| Crystal | Symmetry | Functional | Remark | Result |
|---|---|---|---|---|
| SnAu2K2S4 | P-1 | r2SCAN+SOC | - | undoped carriers of each sign (900 K) 4.8e+14 per cm³ |
| Zr6O11 | Pmm2 | r2SCAN+SOC | The undoped crystal's own electrons and holes change the coefficient by 10 μV/K or more up to 10¹⁸ per cm³ at 600 K and up to 10¹⁹ at 900 K, and the second set's often at heavier doping and lower temperature too. Those values hang on the gap, and on giving electrons and holes the same relaxation time. r2SCAN usually makes a gap too narrow. HSE06 gives these bands a gap of 1.15 eV | undoped carriers of each sign (300 K) 2.3e+14 per cm³ |
| K3As | P63/mmc | r2SCAN+SOC | The undoped crystal's own electrons and holes change the coefficient by 10 μV/K or more up to 10¹⁹ per cm³ at 600 K and up to 10²⁰ at 900 K, and the second set's often at heavier doping and lower temperature too. Those values, of which some even have their sign reversed, hang on the gap, and on giving electrons and holes the same relaxation time. r2SCAN usually makes a gap too narrow. HSE06 gives these bands a gap of 0.71 eV; The holes are so heavy that they may hop rather than move in bands, which the calculation assumes | undoped carriers of each sign (300 K) 1.5e+15 per cm³ |
| Al3CuAs2Se2 | P-4m2 | r2SCAN+SOC | The undoped crystal's own electrons and holes change the coefficient by 10 μV/K or more up to 10¹⁸ per cm³ at 900 K, and the second set's often at heavier doping and lower temperature too. Those values hang on the gap, and on giving electrons and holes the same relaxation time. r2SCAN usually makes a gap too narrow. HSE06 gives these bands a gap of 1.97 eV | undoped carriers of each sign (600 K) 2.5e+14 per cm³ |